DFT results

* IrSi (Pnma), free-standing 0.74 nm diameter [010] nanowire, 10 atoms per repeat, as Ir5Si5: RPBE on rescaled r2SCAN geometries (remark: functionals differ widely on its moments; its moments gain little, and may vanish with more k-points) max. site magnetic moment 0.00 μB
* tantalum mononitride (P-6m2, no. 187), freestanding (11-20) thin film (t = 1.76 nm), 12 atomic layers: r²SCAN (remark: magnetic here, unlike the bulk, perhaps spuriously) max. site magnetic moment 0.45 μB, minimum local magnetic moment (negative if antiparallel to the largest) 0.00 μB, Σμ_i over all atoms in the 24-atom cell 1.10 μB
* tungsten carbide (P-6m2, no. 187), freestanding (10-10) thin film (t = 1.77 nm), 14 atomic layers, unlike faces with the top one C-terminated: r²SCAN (remark: magnetic here, unlike the bulk, perhaps spuriously; functionals differ widely on its moments; another spin state competes) max. site magnetic moment 0.20 μB, minimum local magnetic moment (negative if antiparallel to the largest) -0.04 μB, Σμ_i over all atoms in the 14-atom cell 0.18 μB
* ruthenium aluminide (Pm-3m, no. 221), freestanding (110) thin film (t = 2.95 nm), 14 atomic layers: r²SCAN (remark: magnetic here, unlike the bulk, perhaps spuriously; functionals differ widely on its moments) max. site magnetic moment 0.34 μB, minimum local magnetic moment (negative if antiparallel to the largest) -0.02 μB, Σμ_i over all atoms in the 28-atom cell 0.76 μB
* niobium arsenide (I4_1md, no. 109), freestanding (001) thin film (t = 1.18 nm), 8 atomic layers, unlike faces with the top one Nb-terminated: RPBE on rescaled r2SCAN geometries max. site magnetic moment 1.05 μB, minimum local magnetic moment (negative if antiparallel to the largest) -0.03 μB, Σμ_i over all atoms in the 8-atom cell 1.08 μB
* rhodium aluminide (Pm-3m, no. 221), freestanding (110) thin film (t = 1.05 nm), 5 atomic layers, with 8 N atoms/nm² adsorbed in an ordered layer on the top face: RPBE on rescaled r2SCAN geometries (remark: functionals differ widely on its moments) max. site magnetic moment 0.00 μB
* ruthenium metal (P6_3/mmc, no. 194), freestanding (10-10) thin film (t = 0.7 nm), 6 atomic layers, both faces Ru-terminated and cut 0.78 Å above the next layer, with 8.7 F atoms/nm² adsorbed in an ordered layer on the top face: RPBE on rescaled r2SCAN geometries (remark: functionals differ widely on its moments) max. site magnetic moment 0.21 μB, minimum local magnetic moment (negative if antiparallel to the largest) -0.01 μB, Σμ_i over all atoms in the 7-atom cell 0.28 μB
* Si (Fd-3m), cleavage through a sheet of Te on Si sites in the (111) plane, 1.95 Te per nm² or 1 per 4 primitive cells of the plane, neutral cell, cut between atomic planes 2.36 Å apart: r²SCAN largest local moment μ_max for a cleavage gap opened by 0.65 Å without relaxation 0.14 μB, largest local moment μ_max for a cleavage gap opened by 0.9 Å without relaxation 0.19 μB, largest local moment μ_max for a cleavage gap opened by 1.4 Å without relaxation 0.23 μB, largest local moment μ_max for a cleavage gap opened by 2.2 Å without relaxation 0.25 μB, largest magnetic moment on any atom after complete rigid separation 0.26 μB
* Co (P63/mmc), free-standing 0.99 nm thick (0001) film, 5 atomic layers: r2SCAN on rescaled PBEsol geometries (remark: a lower magnetic state may have been missed) max. site magnetic moment 1.89 μB, minimum local magnetic moment (negative if antiparallel to the largest) 1.82 μB, Σμ_i over all atoms in the 5-atom cell 9.26 μB
* Rh (Fm-3m), free-standing 0.67 nm thick (110) film, 5 atomic layers, with 9.8 F atoms/nm² adsorbed in an ordered layer on the top face: r²SCAN (remark: magnetic here, unlike the bulk, perhaps spuriously; functionals differ widely on its moments) max. site magnetic moment 0.98 μB, minimum local magnetic moment (negative if antiparallel to the largest) -0.38 μB, Σμ_i over all atoms in the 6-atom cell 1.25 μB
* titanium trialuminide (I4/mmm, no. 139), isolated [001] nanowire with a diameter of 0.61 nm, made, D022 structure, 16 atoms per repeat, as Al12Ti4: r²SCAN (remark: partly reconstructed from the ideal cut; magnetic here, unlike the bulk, perhaps spuriously) max. site magnetic moment 1.34 μB, minimum local magnetic moment (negative if antiparallel to the largest) -1.09 μB, Σμ_i over all atoms in the 16-atom cell 1.71 μB
* niobium phosphide (I4_1md, no. 109), freestanding (100) thin film (t = 0.5 nm), 3 atomic layers: PBEsol on rescaled r2SCAN geometries (remark: functionals differ widely on its moments) max. site magnetic moment 0.24 μB, minimum local magnetic moment (negative if antiparallel to the largest) -0.01 μB, Σμ_i over all atoms in the 12-atom cell 0.50 μB
* Ta (Im-3m), free-standing 1.32 nm diameter [100] nanowire, 25 atoms per repeat: RPBE on rescaled r2SCAN geometries (remark: functionals differ widely on its moments) max. site magnetic moment 0.05 μB, minimum local magnetic moment (negative if antiparallel to the largest) 0.00 μB, Σμ_i over all atoms in the 25-atom cell 0.45 μB
* titanium aluminide (P4/mmm, no. 123), isolated [001] nanowire with a diameter of 0.45 nm, made, indices of the four-atom cell, 4 atoms per repeat, as Al2Ti2: PBEsol on rescaled r2SCAN geometries max. site magnetic moment 0.89 μB, minimum local magnetic moment (negative if antiparallel to the largest) -0.01 μB, Σμ_i over all atoms in the 4-atom cell 1.76 μB
* magnesium aluminum oxide (Fd-3m, no. 227), (311) cleavage, spinel structure, a cut that shares one atomic plane's atoms between the two sides, with O outermost on both sides: r²SCAN (remark: this cut was chosen for its relaxed work, and a flat one may break fewer bonds) largest local moment μ_max for a cleavage gap opened by 3.6 Å without relaxation 0.24 μB
* niobium disilicide (P6_222, no. 180), freestanding (0001) thin film (t = 0.22 nm), 1 atomic layer: RPBE on rescaled r2SCAN geometries max. site magnetic moment 1.29 μB, minimum local magnetic moment (negative if antiparallel to the largest) 0.00 μB, Σμ_i over all atoms in the 3-atom cell 1.29 μB
* dinickel silicide (Pnma, no. 62), isolated [001] nanowire with a diameter of 0.48 nm, made, 12 atoms per repeat, as Ni8Si4: PBEsol on rescaled r2SCAN geometries (remark: functionals differ widely on its moments; its moments gain little, and may vanish with more k-points) max. site magnetic moment 0.00 μB
* iridium (Fm-3m, no. 225), freestanding (100) thin film (t = 0.39 nm), 2 atomic layers: RPBE on rescaled r2SCAN geometries (remark: the relaxation wasn't fully converged; functionals differ widely on its moments) max. site magnetic moment 0.29 μB, Σμ_i over all atoms in the 2-atom cell 0.58 μB
* Mo3Si (Pm-3n), free-standing 0.55 nm diameter [100] nanowire, 8 atoms per repeat, as Mo6Si2: RPBE on rescaled r2SCAN geometries max. site magnetic moment 0.63 μB, minimum local magnetic moment (negative if antiparallel to the largest) -0.08 μB, Σμ_i over all atoms in the 8-atom cell 1.34 μB
* niobium metal (Im-3m, no. 229), freestanding (111) thin film (t = 0.67 nm), 7 atomic layers: r²SCAN (remark: magnetic here, unlike the bulk, perhaps spuriously; functionals differ widely on its moments) max. site magnetic moment 0.50 μB, minimum local magnetic moment (negative if antiparallel to the largest) -0.49 μB, Σμ_i over all atoms in the 7-atom cell 0.01 μB
* cobalt monosilicide (P2_13, no. 198), freestanding (100) thin film (t = 0.66 nm), 12 atomic layers, both faces Co/Si-terminated and cut 0.87 Å above the next Co/Si layer, with 5.2 F atoms/nm² adsorbed in an ordered layer on the top face: r²SCAN (remark: magnetic here, unlike the bulk, perhaps spuriously; functionals differ widely on its moments) max. site magnetic moment 0.85 μB, minimum local magnetic moment (negative if antiparallel to the largest) -0.69 μB, Σμ_i over all atoms in the 13-atom cell 1.65 μB
* TaAs (I41md), free-standing 1.21 nm thick (100) film, 7 atomic layers: RPBE on rescaled r2SCAN geometries (remark: functionals differ widely on its moments) max. site magnetic moment 0.07 μB, minimum local magnetic moment (negative if antiparallel to the largest) -0.02 μB, Σμ_i over all atoms in the 28-atom cell 0.16 μB
* molybdenum disilicide (I4/mmm, no. 139), isolated [100] nanowire with a diameter of 0.46 nm, made, 4 atoms per repeat, as Mo2Si2: RPBE on rescaled r2SCAN geometries (remark: functionals differ widely on its moments) max. site magnetic moment 0.00 μB
* aluminum nitride (P6_3mc, no. 186), (10-10) cleavage with Li occupying interstitial sites on the fracture plane, wurtzite structure, 1.62 Li per nm² or 1 per 4 primitive cells of the plane, neutral cell, cut between atomic planes 1.79 Å apart, with Al and N outermost on both sides: r²SCAN largest local moment μ_max for a cleavage gap opened by 1.4 Å without relaxation 0.04 μB, largest local moment μ_max for a cleavage gap opened by 2.2 Å without relaxation 0.05 μB, largest magnetic moment on any atom after complete rigid separation 0.06 μB
* magnesia (Fm-3m, no. 225), (311) cleavage, cut between atomic planes 0.63 Å apart, with O outermost on one side and Mg on the other: r²SCAN largest local moment μ_max for a cleavage gap opened by 1.9 Å without relaxation 0.20 μB, largest local moment μ_max for a cleavage gap opened by 2.6 Å without relaxation 0.44 μB, largest local moment μ_max for a cleavage gap opened by 3.6 Å without relaxation 0.56 μB
* Mo3Al (Pm-3n), free-standing 0.6 nm diameter [111] nanowire, 16 atoms per repeat, as Al4Mo12: r²SCAN (remark: magnetic here, unlike the bulk, perhaps spuriously; functionals differ widely on its moments; its moments gain little, and may vanish with more k-points) max. site magnetic moment 0.41 μB, minimum local magnetic moment (negative if antiparallel to the largest) -0.06 μB, Σμ_i over all atoms in the 16-atom cell 0.66 μB
* molybdenum (Im-3m, no. 229), freestanding (111) thin film (t = 0.18 nm), 2 atomic layers: r²SCAN (remark: magnetic here, unlike the bulk, perhaps spuriously) max. site magnetic moment 2.80 μB, minimum local magnetic moment (negative if antiparallel to the largest) -2.80 μB, Σμ_i over all atoms in the 2-atom cell 0.00 μB
* ZrN (Fm-3m), free-standing 0.62 nm diameter [111] nanowire, 20 atoms per repeat, as Zr10N10: PBEsol on rescaled r2SCAN geometries max. site magnetic moment 0.28 μB, minimum local magnetic moment (negative if antiparallel to the largest) -0.06 μB, Σμ_i over all atoms in the 20-atom cell 0.69 μB